Computed values

| Compound | Symmetry | System | Functional | Remark | net spin magnetic moment per cell [μB] | Largest single-site spin moment (m_max) [μB] |
|---|---|---|---|---|---|---|
| Fr2CuF5 | P4/mmm | O substituting for F (5-fold site), 20% O | HSE06 | doubtful: the k-mesh, or the interpolation on it, may be too coarse | 1.8 | 0.761 |
| Ga2Si2O7 | P21/c | Pb substituting for Ga, 1 in 8 | PBEsol | - | 0.967 | 0.173 |